r2SCAN+rVV10 gives KLiUTe$_3$ in No. 63 an electron effective mass m* of 6.10 m_0.

r2SCAN+rVV10 gives Rb3Bi2NpTe6 in C2/m an electron effective mass m* of 0.65 m_0.

r²SCAN predicts that Li$_2$V$_2$O$_3$(PO$_4$)$_2$ in No. 18 has an electron effective mass m* of 2.60 m_0.

r2SCAN+U gives RbSn$_2$MoF$_8$ in No. 2 an electron effective mass m* of 0.88 m_0.

r²SCAN predicts that AgZn$_3$InS$_5$ in No. 1 has an electron effective mass m* of 0.20 m_0.

r²SCAN gives LiBF4 in P3121 an electron effective mass m* of 0.72 m_0.

r2SCAN+rVV10 predicts that Al$_2$P$_2$Se$_6$ in No. 146 has an electron effective mass m* of 0.37 m_0.

r²SCAN gives SrHf$_4$(AsO$_4$)$_6$ in No. 148 an electron effective mass m* of 0.60 m_0.